Crystal & Space group & Functional & E_form [eV/atom] \\
\hline
Al2 Ba1 S4 & No. 125 & SevenNet-l3i5+D3(BJ) (machine-learned potential) & -1.60 \\